Compound & Symmetry & Theory & Formation energy [eV per atom] \\
\hline
Ag$_{2}$MgNiF$_{6}$ & Fm$\bar{3}$m & r2SCAN+U & -2.3 \\
TlFeNpO$_{6}$ & P$\bar{3}$1c & DFT (r2SCAN) & -2.0 \\
TlAgScCl$_{5}$ & C2/c & r2SCAN+rVV10 & -1.7 \\
Tl$_{3}$ZrF$_{7}$ & R3m & DFT (r2SCAN) & -2.9 \\